According to r²SCAN+rVV10, NH₂ adsorbed on the clean Ir(111) surface (0.98 intact molecules per nm²) has a slab deformation energy of 0.21 eV, an adsorbate contribution to the deformation energy of 0.04 eV, an interaction energy of the deformed adsorbate and surface of -3.21 eV, a nonlocal vdW term of the adsorption energy of -0.19 eV, a ΔZPVE upon adsorption of 0.22 eV and a top harmonic vibrational wavenumber of the adsorbate of 3535 cm-1.
According to HSE06, H adatom on free-standing monolayer phosphorene (remark: such sites, shapes and spins missed their lab check) has a h_H above the outer atomic plane (q = 0) of 1.63 angstrom, a Q_B(H) at q = 0 of -0.45 e, a μ_spin, net, at charge -1 of 0.0 μ_B, a shortest H–P bond length, charge state -1 of 1.45 angstrom, a h_H above the outer atomic plane (q = -1) of 1.81 angstrom and a Q_B(H) at q = -1 of -0.47 e.
At the r²SCAN+rVV10 level, an inhibitor layer of butanethiol (bound by BuSH + F* → C4H9S* + HF) on fluorine-functionalized amorphous HfO₂ at a coverage of 6.7 F/nm² (grafting density 0.8 molecules/nm², 1.19 nm² simulation cell) (remark: one patch of a glass that a learned potential made; sensitive to the site; the slab has a lower form; this layer may not form) shows a mean d(S-Hf) of the bonds to the surface of 2.66 angstrom, a mean Bader charge summed over the atoms of a molecule's largest adsorbed fragment of -0.57 e and a shift in the slab cell's dipole moment on inhibitor coverage, relative to the uninhibited surface (positive end towards vacuum counted as positive) of 0.24 e Å.
At the PBE0-D3(BJ)//ωB97X-D3(BJ) level, the gas-phase electron–NCO collision process yielding the CN⁺ fragment ion, a neutral O atom and 2 free electrons (parent molecule: the neutral radical of the isocyanato ligand) (remark: not checked against measurements) shows a 0 K thermochemical limit for the reaction of 20.09 eV.
At the r²SCAN+rVV10 level, the reaction GaMe3 → C3H8Ga* + H* (by C-H scission, with the H going to the surface's N; GaMe3 = trimethylgallium) on clean (100) surface of TiN (1.16 nm² supercell) shows an atoms-in-molecules (AIM) charge of the reacting Ti atom at the transition state of 1.88 e, an atoms-in-molecules (AIM) charge of the reacting N atom at the transition state of -1.74 e, an atoms-in-molecules (AIM) charge of the reacting C atom at the transition state of -0.82 e and an atoms-in-molecules (AIM) charge of the reacting H atom at the transition state of 0.35 e.
At the RPBE//rev-vdW-DF2 level, Rh(CH₂CHCH₂)(CH₂CHCH) on Si-terminated RhSi(011) in the MnP structure, indexed with b < a < c (remark: the same calculation in rev-vdW-DF2 missed its lab check; some starts fell apart, so it may be short-lived) shows a formation energy relative to Rh(s), CH₄(g) and H₂(g) of 6.90 eV.
At the r2SCAN level, a Ga-on-Be substitution (Ga_Be) in wurtzite BeO (#186) shows a d_min(Ga–O), q = +1 of 1.81 angstrom, a displacement of Ga from the lattice site in charge state +1 of 0.03 angstrom, a d_min(Ga–O), q = -1 of 2.02 angstrom, a displacement of Ga from the lattice site in charge state -1 of 0.13 angstrom, a d_min(Ga–O), q = -3 of 2.05 angstrom and a displacement of Ga from the lattice site in charge state -3 of 0.32 angstrom.
According to r2SCAN, a Zn atom (bonded to 3 O; 3.50 Å from the defect) at an O vacancy (charge 0; the missing O was bonded to 1 In and 2 Ga; nearest metals Ga at 1.5 Å, In at 1.9 Å, Ga at 2.7 Å, Zn at 3.2 Å and Zn at 3.3 Å) in reduced-density amorphous InGaZnO₄ (ρ = 4.75 g cm⁻³) (remark: such values missed their lab check; a learned potential made the glass) has a ⁶⁷Zn quadrupole coupling constant (C_Q) of 53.0 MHz and a η (EFG) of 0.34.
At the LDA level, rutile TiO2 ((101) film at +1% biaxial strain, space group P21/c, the ideal rutile cell's axes, single domain at 0 K and fixed strain) (remark: the same calculation in r2SCAN+rVV10 missed its lab check; undoped rutile TiO2 comes out much too soft) shows a minimum eigenvalue of the total (electronic + ionic) dielectric tensor of 251, an intermediate principal static dielectric constant of 319 and a largest eigenvalue of the static dielectric tensor of 710.
At the harmonic transition-state theory on rev-vdW-DF2 level, the reaction cyclo[CH(Si)CHCHCHCH]* → (Cp)* + Si* on Si-terminated tetragonal MoSi2(112) (remark: this method missed its lab check on barriers) shows a base-10 logarithm of the forward reaction rate constant in s⁻¹ at 200 °C of 9.5, a base-10 logarithm of the forward reaction rate constant in s⁻¹ at 300 °C of 10.4 and a base-10 logarithm of the forward reaction rate constant in s⁻¹ at 400 °C of 11.0.
According to LAK ΔSCF on r²SCAN geometries, a Zn atom (with a share of the trapped electrons; neighbours O at 1.93, 2.01 and 2.13 Å; nearest metal Zn at 2.66 Å; 1.6 Å from the defect) at an O vacancy (charge 0; the missing O was bonded to 1 In and 3 Zn; nearest metals Zn at 1.6 Å, Zn at 1.7 Å, In at 2.2 Å, Zn at 2.6 Å and Zn at 3.1 Å) in amorphous In-Zn-O with In:Zn = 1:5 (remark: not checked against measurements; a learned potential made the glass) has a core-electron binding energy shift ΔCEBE of Zn 2p from the Zn mean in the defect-free film of -0.04 eV.
At the transition-state theory on ωB97M-V//r²SCAN+rVV10 level, the reaction [C5H7O2]* + HfCp2Me2 → Me* + [C5H7O2]Hf(C5H5)2Me (HfCp2Me2 = bis(cyclopentadienyl)dimethylhafnium) at a full inhibitor layer of acetylacetone (enol) (bound by Hacac + NH2* → C5H7O2* + NH3; 3.4 per nm²), less one molecule per cell, on amorphous Si₃N₄ with 4.3×10¹⁴ cm⁻² NH₂ and 4.3×10¹⁴ cm⁻² NH (1.16 nm² supercell, gas pressure 10 Pa) (remark: not checked against measurements; from a constrained structure, not a true saddle; its edge-sharing tetrahedra may be unusually reactive; one patch of a glass that a learned potential made; the slab has a lower form; with estimated vibrations) shows a lg(k/s⁻¹) for the reaction starting from the adsorbed state, 250 °C of -33.4.
At the HSE06 ΔSCF on r²SCAN+rVV10 geometries level, an O atom (in C2H3O2; bonded to C, and to Al of the surface) of reacted acetic acid (split into C2H3O2 (on Al) and H (on O)) on pristine α-Al₂O₃(0001) (θ = 0.73 nm⁻²) (remark: not checked against measurements; other products may be lower) shows an O 1s XPS chemical shift referenced to the O atom bonded to C in the free AcOH molecule of -0.65 eV.
According to RPBE//rev-vdW-DF2, CO₂(ads) → CO(ads) + O(ads) on Al-terminated Al₃Ta(110) (remark: not checked against measurements) has a surface reaction energy ΔE, each adsorbate in its own cell of -0.73 eV.
At the HSE06 level, a Si dangling bond (backed by three Si, a centre of the Pb family) near the interface of nitrided SiO₂/Si(110) system (z = 0.8 Å into Si, with z = 0 at interface 1) (remark: one site in one model; this method missed its lab check) shows a Fermi contact coupling of 29Si at the atom carrying the most spin, charge state 0 of -258.7 MHz.
According to r²SCAN+rVV10, a C atom (bonded to O and Co, and to Ni of the surface) of intact adsorbed CoCp(CO)2 on pristine (010) facet of Pnma NiSi (smallest lattice constant b) (θ = 0.89 nm⁻²) (remark: the thin slab distorts; the surface is metastable, as it has a lower form; partly dissociated, with a bond stretched by over 18%; a bond of the surface opens) has a bonded C–O distance of 1.16 angstrom, a bonded C–Co distance of 1.91 angstrom, a distance from adsorbate C to the bonded surface Ni atom of 1.90 angstrom and a vertical distance above the highest heavy atom of the adsorbate-free surface of 1.9 angstrom.